Crystal & Symmetry & Method & Remark & Alloy formation enthalpy from the C2/c parent compounds SrSe₂ and SrTe₂ [meV per atom] \\
\hline
ordered SrTe₀.₇₅Se₁.₂₅ & #1 & HSEsol & doubtful: it includes the strain energy of another functional's geometry & 18.63 \\